crystal  symmetry  system  method  remark  energy relative to the ferromagnetically initialized state [meV per Co atom]
Co4LaB  P6/mmm, #191  NM calculation  HSE06  doubtful: it includes the strain energy of another functional's geometry  545.6